DFT results

r2SCAN+D3(BJ) run on beryllium lead antimonide BePbSb2 (I-42d, No. 122) (remark: doubtful: it includes the strain energy of another functional's geometry) finished: formation energy from the elements = 0.09 eV atom⁻¹
HSE06 hybrid DFT run on La2Au4Zn2AlGa (C222, No. 21) finished: formation energy from the elements = -0.66 eV atom⁻¹
HSE06 hybrid DFT run on LaRhSb2 (P4/nmm) (remark: doubtful: it includes the strain energy of another functional's geometry) finished: formation energy from the elements = -1.03 eV atom⁻¹
HSE06 hybrid DFT run on L12 TaIr3 (Pm-3m, No. 221) (remark: doubtful: it includes the strain energy of another functional's geometry) finished: formation energy from the elements = -0.87 eV atom⁻¹
DFT-LDA run on Cs2HfBrCl4I (I4mm, No. 107) (remark: doubtful: it includes the strain energy of another functional's geometry) finished: formation energy from the elements = -2.07 eV atom⁻¹
GGA-PBEsol run on magnesium sulfide MgS2 (Pa-3, No. 205) finished: formation energy from the elements = -1.00 eV atom⁻¹
GGA-PBEsol run on Hf2ZrN2O3 (Amm2, No. 38) finished: formation energy from the elements = -2.75 eV atom⁻¹
r2SCAN+D3(BJ) run on copper(I) telluride (Cmcm, No. 63), 2D sheet, 1 ML finished: formation energy from the elements = 0.14 eV atom⁻¹